Computed values

We ran TASK on N_O-F complex near the a-HfO2/a-In2O3 interface (2.3 Å deep in a-In2O3, measured from interface 1) (remark: one site in one model; one charge is only metastable; the glass itself may hold the carrier; includes a wider rearrangement of the stack; its depth differs with its charge; the same calculation in HSE06 missed its lab check) and found that its thermodynamic transition level ε(+5/+4) relative to the valence band maximum of amorphous In2O3 is -0.18 eV.